compound, symmetry, system, functional, surface formation energy [J/m2]
tetragonal Ba₃Ti₂S₇, "I4/mmm, no. 139", "(110) slab, top layer a half-occupied layer of S, then Ba₃Ti₂S₃", r2SCAN, 0.43
α-Cr₅Al₈, -, "(11-20) slab, top layer Al, then Cr₂Al₃", r2SCAN, 1.40
Au2P3, C2/m, "(010) surface, ending in half a plane of Au over 2 P", r2SCAN, 0.85
triclinic NaTbP₂S₆, "P-1, no. 2", "(101) slab, top layer 2 S, then S", r2SCAN, 0.28